- delafossite CuO2Sc (R-3m, No. 166), biaxially strained by +4.5% in the (0001) plane, cell otherwise fixed: DFT-PBEsol (remark: doubtful) hole mass (harmonic mean over directions) 1.029 m_e
- Al8PAs4Sb3 (R3m): DFT-PBEsol hole mass (harmonic mean over directions) 0.278 m_e
- monoclinic B2CaSe6Sr2 (C2/m, No. 12), in the Ba2CaB2Se6 lattice: DFT-r2SCAN hole mass (harmonic mean over directions) 0.648 m_e
- tetragonal Cs2F5KOZr (I4mm, No. 107): DFT-PBEsol (remark: doubtful) hole mass (harmonic mean over directions) 3.550 m_e